DFT results

We ran hybrid DFT (HSE06) on Ag2HgSiTe2Se2 in Pc, No. 7 (remark: doubtful: it includes the strain energy of another functional's geometry) and found that its alloy formation enthalpy from the Pmn21 parent compounds Ag2HgSiTe4 and Ag2HgSiSe4 is 5.757 meV/atom.